{"compound": "pseudomorphic Ru on Ag(100)", "system": "1 monolayer", "method": "r²SCAN+rVV10", "electron work function [eV]": 4.59, "d_min(first layer–Ag_sub) [Å]": 2.82, "net atomic charge from Bader analysis, per first-layer atom [e]": 0.03, "absolute value of the Hirshfeld-projected spin moment per atom, top layer [Bohr magnetons]": 2.27, "top-layer d-band centroid relative to the Fermi energy [eV]": -1.07}
{"compound": "wurtzite ZnO", "space_group": "P63mc", "system": "H at an interstitial site (H_i), charge +1, atom: O with 1 H at 0.97 Å and 3 Zn at 2.05 Å, 1.0 Å from the defect", "method": "PBEsol ΔSCF on r²SCAN geometries", "remark": "such values missed their lab check; r2SCAN's shift here is over 25% off that measured for like bonds", "ΔEB(O 1s) relative to the perfect crystal [eV]": 2.13}
{"compound": "aqueous cleavage of the In-O bond of In(OH)2(H2O)-OGa(OH)2(H2O) (a cluster model of an oxide of In, Ga, Zn or Sn, such as IGZO or ITO) by H2O2 (keeping its O-O bond)", "system": "3 added explicit waters, c(etchant) = 1 mol/L, via initial addition of the new group to the metal", "method": "ωB97M-V/C-PCM//B3LYP-D4", "remark": "this method missed its lab check; the change with temperature is unreliable; the metal has fewer neighbors than in many solids, so may react far more easily than its film; the metal may hold too few waters; ωB97M-V's barriers on metals are below measured ones; forms with a further bridge, which can be much lower, were left out", "log10 of the per-bond transition state theory rate in s⁻¹ at 80 °C in 1 M etchant": 4.2}
{"compound": "gas-phase abstraction pathway from SiH(CH3)3 + O to Si(CH3)3 + OH", "method": "transition-state theory with Eckart tunneling on ωB97M-V//ωB97X-D3(BJ)", "remark": "a lower saddle may exist", "log10(k∞/cm³ molecule⁻¹ s⁻¹) at 100 °C": -10.6, "log10(k∞/cm³ molecule⁻¹ s⁻¹) at 200 °C": -10.7, "log10(k∞/cm³ molecule⁻¹ s⁻¹) at 300 °C": -10.7, "log10(k∞/cm³ molecule⁻¹ s⁻¹) at 400 °C": -10.8}
{"compound": "Al + I system (two neutral atoms in free space)", "system": "collision treated classically, repulsive wall only, lowest state found, as a function of relative translational energy", "method": "scalar-relativistic CCSD(T)", "remark": "not checked against measurements; less sure, as one determinant describes the pair poorly", "transport cross section at 1000 eV [Å²]": 1.23, "transport cross section at 3000 eV [Å²]": 0.578}
{"compound": "alpha-cristobalite SiO2(101) with 4.9 surface Si-H sites/nm²", "system": "reaction Si-H* + Ru(tmm)(CO)3 → Si-Ru(CO)3(tmm·H)* (Ru(tmm)(CO)3 = tricarbonyl(trimethylenemethane)ruthenium), 1.63 nm² surface unit cell, gas-phase pressure of 10 Pa", "method": "transition-state theory on HSE06-D3(BJ)//r²SCAN+rVV10", "remark": "r2SCAN+rVV10 missed its lab check on sticking probabilities; with estimated vibrations", "log10 of the net rate per site in s⁻¹ at 150 °C, ignoring competing reactions": -24.0, "log10 of the net rate per site in s⁻¹ at 250 °C, ignoring competing reactions": -19.2, "log10 of the net rate per site in s⁻¹ at 350 °C, ignoring competing reactions": -16.0, "log10 of the net rate per site in s⁻¹ at 450 °C, ignoring competing reactions": -13.6}
{"compound": "defect complex of an oxygen vacancy and an added nitrogen atom near the a-HfO2/a-InGa3Zn2O8 heterointerface", "system": "0.7 Å into the a-InGa3Zn2O8 from interface 1", "method": "r2SCAN", "remark": "one site in one model; the glass itself may hold the carrier; includes a wider rearrangement of the stack; the same calculation in HSE06 missed its lab check", "Et − Ev (+4/+3), a-InGa3Zn2O8 [eV]": 1.14, "Et − Ev (+3/+2), a-InGa3Zn2O8 [eV]": 1.37}
{"compound": "TiSi", "space_group": "Pnma", "system": "isolated [100] wire in vacuum, 0.76 nm in diameter,, 20-atom Ti10Si10 repeat unit", "method": "r2SCAN", "remark": "magnetic here, unlike the bulk, perhaps spuriously", "mean change in bond length after relaxation, relative to the as-cut structure [%]": -0.7, "maximum wire width measured from nucleus to nucleus [Å]": 6.2}
{"compound": "gas-phase dissociative electron attachment e⁻ + GaCl2(OMe) → GaCl2 + OCH3⁻", "method": "ωB97M-V//ωB97X-D3(BJ)", "remark": "not checked against measurements", "thermodynamic threshold energy at 0 K [eV]": 2.11}
{"compound": "c-Si", "system": "substitutional Rh impurity (Rh_Si), charge 0, spin 1/2, about C3v symmetry, nucleus: Si with 4 Si at 2.35 to 2.36 Å, 7.79 Å from the atom with the most spin, mean of 3 alike", "method": "PBEsol on HSE06 geometries", "remark": "sensitive to the k-mesh; the isotropic part lacks core polarization", "²⁹Si isotropic hf coupling (Axx + Ayy + Azz)/3 [MHz]": -16.7, "b(²⁹Si) (A∥ = a + 2b) [MHz]": -1.76}
{"compound": "amorphous ternary oxide containing indium and zinc in a mole ratio of 1 to 3", "system": "Zn atom (bonded to 4 O; 2.64 Å from the defect) (the lower in coupling of 2 such) at interstitial H (charge +1; as a hydroxyl; nearest metals Zn at 2.5 Å, Zn at 2.5 Å, Zn at 2.6 Å, Zn at 2.6 Å and Zn at 2.6 Å)", "method": "LAK on r²SCAN geometries", "remark": "such values missed their lab check; a learned potential made the glass; includes a lasting rearrangement of the glass", "zinc-67 quadrupolar coupling C_Q [MHz]": -26.8}
{"compound": "a-InGaZnO4 (low density, 5.53 g/cc)", "system": "O atom (bonded to 1 In, 2 Ga and 1 Zn at 1.86 to 2.29 Å), pristine, quenched model 4", "method": "HSE06 on r²SCAN geometries", "remark": "such values missed their lab check; a learned potential made the glass", "electric quadrupole coupling constant C_Q of the O-17 nucleus [MHz]": -1.76}